Calculated properties

| compound | case | functional | remark | average length of the stretching bonds [Å] |
|---|---|---|---|---|
| clean Ru(0001) surface | band of the symmetric C-H stretch of CH3 bonded to Al (one mode per cell) at the reacting site before the step AlMe2* → AlMe* + Me* (earlier: AlMe3 monomer dissociates at its bond to Me), 1.0 nm² cell | rev-vdW-DF2 | one Me had left the Al atom beforehand, which the equation doesn't show; other bonds also changed, which the equation doesn't show | 1.103 |
| α-cristobalite SiO2(101) surface with 4.9 single silanol groups per nm² | band of the symmetric C-H stretch of CH2 bonded to C and Zn (one mode per cell) at the reacting site after the step Hf-O-H* + ZnEt2 → Hf-O-ZnEt* + C2H6 (earlier: HfCl4 binds at O-H and loses Cl as HCl, then H2O replaces the grafted group's Cl with OH, releasing HCl (three times)), 1.6 nm² cell | rev-vdW-DF2 | the product may have lower forms | 1.103 |
| hydroxyl-covered (0001) face of alpha-Al2O3 with 15.3 bridged OH groups/nm² | band of the antisymmetric Al-O stretch of OH bonded to two Al (one mode per cell) at the reacting site after the step Ru(chd)(CO)3 → Ru(chd)(CO)2* + CO (chd = 1,3-cyclohexadiene), 1.4 nm² cell | GGA-PBEsol | the product may have lower forms | 1.886 |
| hydroxylated monoclinic HfO2(-111), with 2.3 terminal OH and 2.3 bridging OH per nm² | band of the Hf-O stretch of OH bonded to Hf (one mode per cell) at the reacting site before the step O-H* + SiCl4 → O-SiCl3* + HCl, 1.3 nm² cell | rev-vdW-DF2 | - | 2.050 |
| amorphous InGaZnO4 with a surface OH density of 6.9 nm⁻² | band of the symmetric C-H stretch of CH3 bonded to Ga (one mode per cell) at the reacting site after the step O-GaMe2* + H2O → O-GaMe(OH)* + CH4 (earlier: GaMe3 binds at O-H and loses Me as CH4), 1.2 nm² cell | rev-vdW-DF2 | one small patch, and a learned potential made the glass; the product may have lower forms | 1.099 |
| β-Si3N4(0001) with 6.0 NH2/nm² and 6.0 NH/nm² | band of the symmetric Hf-N stretch of NH2 bonded to Hf (one mode per cell) at the reacting site after the step N-Hf(NH2)(NEtMe)2* + NH3 → N-Hf(NH2)2(NEtMe)* + HNEtMe (earlier: Hf(NEtMe)4 binds at N-H and loses NEtMe as HNEtMe, then NH3 replaces the grafted group's NEtMe with NH2, releasing HNEtMe), 1.5 nm² cell | GGA-PBEsol | the product may have lower forms | 2.049 |
| OH/H-terminated Ge(100)-(2×1) (one of each per dimer, all OH on the same side of the dimer row) | band of the O-H stretch of OH bonded to Ge (one mode per cell) at the reacting site after the step O-H* + HfCl4 → O-HfCl3* + HCl, 1.3 nm² cell | rev-vdW-DF2 | the product may have lower forms | 0.975 |
| otherwise hydrogen-terminated Si(110) surface | band of the Ge-H stretch of GeH3 bonded to Ge (one mode per cell) at the reacting site after the step Ge2H6(g) → GeH3* + GeH3* (at two bonded surface atoms (bare Si and bare Ge)), 1.3 nm² cell | GGA-PBEsol | the product may have lower forms | 1.533 |
| clean Mo(110) surface | band of the antisymmetric Mo-C stretch of C bonded to Co, three Mo and O (the higher in wavenumber of 2 such; one mode per cell) at the reacting site after the step CoCp(CO)2 → Co(C5H5)(CO)* + CO*, 1.1 nm² cell | GGA-PBEsol | the product may have lower forms | 2.122 |